First-principles data

formula; case; functional; remark; log10 of the uptake rate on Cu(111) over that on SiOCH (250 °C); log10 of the uptake rate on Cu(111) over that on SiOCH (350 °C)
bare Cu(111) versus methylated amorphous SiO₂ (SiOCH model) with 2.8 Si-CH₃ per nm² and 1.4 OH per nm²; "initial uptake of bis(ethylcyclopentadienyl)ruthenium after the inhibitor 1,3-dimethylimidazol-2-ylidene (100 Pa; a full layer wherever it stays), gas-phase precursor at a pressure of 10 Pa"; transition-state theory on optB88-vdW//r2SCAN+rVV10 (no better than guessing on published processes); "r2SCAN+rVV10 missed its lab check on sticking probabilities; first steps on ideal surfaces, not a film's selectivity; one patch of a glass that a learned potential made; the slab may have a lower form; this approach missed its lab check on selectivity; uptake on Cu(111) is rough; uptake on SiOCH may be too high"; -6.4; -6.1